V5Ru6Zn (Cmmm), (010) surface, 12.6 Å film by r²SCAN => surface energy 2.8 J/m²
Mg3RhAg2 (P-3m1), (10-10) surface, 3.9 Å film by HISS (remark: doubtful: it includes the strain energy of another functional's geometry) => surface energy 1.0 J/m²
ZrWGe (Pnma), (100) slab, d$_{slab}$ = 14.0 Å by HSE (remark: doubtful: it includes the strain energy of another functional's geometry) => surface energy 3.1 J/m²
L12 UIr$_{3}$, (111) slab, d$_{slab}$ = 4.6 Å by HSEsol (remark: doubtful: it includes the strain energy of another functional's geometry) => surface energy 2.6 J/m²